| crystal | system | theory | remark | ⁷¹Ga quadrupole coupling constant (C_Q) [MHz] |
|---|---|---|---|---|
| amorphous indium gallium zinc oxide with an atomic ratio of In:Ga:Zn = 1:3:2 | Ga atom (bonded to 5 O; 3.58 Å from the defect) at an O vacancy (charge 0; the missing O was bonded to 1 Ga and 3 Zn; nearest metals Zn at 1.4 Å, Ga at 1.6 Å, Zn at 2.0 Å, Zn at 2.0 Å and Ga at 3.1 Å) | HSE06 on r2SCAN geometries | such values missed their lab check; a learned potential made the glass | 25.5 |
| non-crystalline InGaZnO4 formed by cooling at 270 kelvin per picosecond | Ga atom (bonded to 4 O; 3.30 Å from the defect) at an O vacancy (charge +2; the missing O was bonded to 1 In, 1 Ga and 1 Zn; nearest metals In at 1.9 Å, Zn at 2.0 Å, Ga at 2.5 Å, Ga at 3.1 Å and Ga at 3.3 Å) | HSE06 on r2SCAN geometries | such values missed their lab check; a learned potential made the glass | 27.2 |